Calculated properties

At the G₀W₀@r2SCAN, with spin-orbit coupling where it matters, at 300 K level, 3C-SiC (F-43m, #216) (start: r²SCAN, carriers: holes) shows a DOS mass of holes mdh from G0W0 quasiparticle bands of 2.66 m0.